Calculated properties

Compound	Functional	Remark	Density [g/cm3]	Young's modulus [GPa]	Average atomic coordination	Average bond length [Å]	Energy of formation from the elements [eV per atom]
amorphous Ge33Te8Se59 (at.%)	r²SCAN+rVV10	a learned potential made the glass	4.317	15.9	2.65	2.414	-0.164